First-principles data

bismuth in place of an ruthenium atom in amorphous Ru$_{50}$Zr$_{50}$, mean over sites
functional: PBEsol on r²SCAN geometries
remark: not checked against measurements; a learned potential made the glass; sites were chosen for an easy hop of the host's atom
solute–vacancy binding energy for an adjacent Ru vacancy (positive = attraction): 0.32 eV